| Crystal | Space group | System | Method | Remark | Mean distance from Fe to its 12 nearest neighbours [Å] |
|---|---|---|---|---|---|
| CrFeIr6 | Pmma | 2 + 2 superlattice | DFT-PBEsol | not the ground state | 2.678 |
| intermetallic MnFeIr4Co2 | #47 | 2/2 SL | DFT-PBEsol | not the ground state; doubtful | 2.597 |